Computed values

(OH + H)/Si0.5Ge0.5(100) (Si–OH and Ge–H on each dimer, alternate sides of the row), Si atom (in SiH3; bonded to 3 H, and to O of the surface) of reacted Si2H6 (split into SiH3 (on Si) and H4OSi (with OH from the slab, with no bond to the surface)), coverage 0.82 per nm²
functional: HSE06 ΔSCF on r2SCAN+rVV10 geometries
remark: its lab check passed, but had no case like this; one random arrangement of the alloy; other products may be lower
Si 2p3/2 BE (vs. E_vac of the adsorbate-free surface, one-point calibration to experiment): 106.57 eV
XPS chemical shift of Si 2p3/2 from the substrate component: 2.84 eV

Si(100)-(2×1) with two Cl atoms per dimer, one at each end, surface Si atom (bonded to Cl and 3 Si, and to C of the adsorbate; 1.8 Å below the adsorbate-free surface's top heavy atom) beside intact adsorbed CH2, coverage 0.85 per nm²
functional: HSE06 ΔSCF on r2SCAN+rVV10 geometries
remark: at best metastable, as a reacted form is lower
Si 2p3/2 BE (vs. E_vac of the adsorbate-free surface, one-point calibration to experiment): 105.78 eV
XPS chemical shift of Si 2p3/2 from the substrate component: 0.71 eV

amorphous SiO2 with 4.1 F atoms/nm², surface Si atom (bonded to 3 O, and to N of the adsorbate; 1.4 Å below the adsorbate-free surface's top heavy atom) beside reacted Mo(NMe2)4 (inserted into a surface Si-O bond), coverage 0.69 per nm²
functional: PBEsol ΔSCF on r2SCAN+rVV10 geometries
remark: its lab check passed, but had no case like this; one small patch, and a learned potential made the glass; the surface is metastable, as it has a lower form; other products may be lower
Si 2p3/2 BE (vs. E_vac of the adsorbate-free surface, one-point calibration to experiment): 108.71 eV
XPS chemical shift of Si 2p3/2 from the substrate component: -0.54 eV

bare β-Si3N4(0001), surface Si atom (bonded to 3 N, and to C of the adsorbate; 0.2 Å below the adsorbate-free surface's top heavy atom; one of 3 alike) beside reacted SiMe4 (split into C4H9Si (on Si) and 3 × H (on N)), coverage 0.67 per nm²
functional: r2SCAN ΔSCF on r2SCAN+rVV10 geometries
remark: its lab check passed, but had no case like this; the surface is metastable, as it has a lower form; other products may be lower
Si 2p3/2 BE (vs. E_vac of the adsorbate-free surface, one-point calibration to experiment): 107.06 eV
XPS chemical shift of Si 2p3/2 from the substrate component: 0.25 eV
Si 2p3/2 core-level shift excluding final-state screening, relative to the same line of the substrate: 0.18 eV
final-state (screening) contribution to the Si 2p3/2 binding energy shift from the substrate line: 0.07 eV

bare CoSi2(111), ending in a Si-Co-Si trilayer, surface Si atom (bonded to 3 Co and 3 Si, and to B of the adsorbate; level with the adsorbate-free surface's top heavy atom) beside intact adsorbed BH3, coverage 0.91 per nm²
functional: r2SCAN ΔSCF on r2SCAN+rVV10 geometries
remark: its lab check passed, but had no case like this
E_B(Si 2p3/2) (E_F = 0, calibrated to one experimental line): 98.54 eV
XPS chemical shift of Si 2p3/2 from the substrate component: -0.84 eV
Si 2p3/2 core-level shift excluding final-state screening, relative to the same line of the substrate: -0.74 eV
final-state (screening) contribution to the Si 2p3/2 binding energy shift from the substrate line: -0.10 eV

clean (010)-oriented NiSi surface (Pnma convention, b shorter than a and c), surface Si atom (bonded to 4 Ni and Si, and to Ru of the adsorbate; 0.2 Å above the adsorbate-free surface's top heavy atom; one of 2 alike) beside intact adsorbed Ru(EtCp)2, coverage 0.44 per nm²
functional: PBEsol ΔSCF on r2SCAN+rVV10 geometries
remark: its lab check passed, but had no case like this; the thin slab distorts; the surface is metastable, as it has a lower form; partly dissociated, with a bond stretched by over 18%
E_B(Si 2p3/2) (E_F = 0, calibrated to one experimental line): 99.34 eV
XPS chemical shift of Si 2p3/2 from the substrate component: -0.42 eV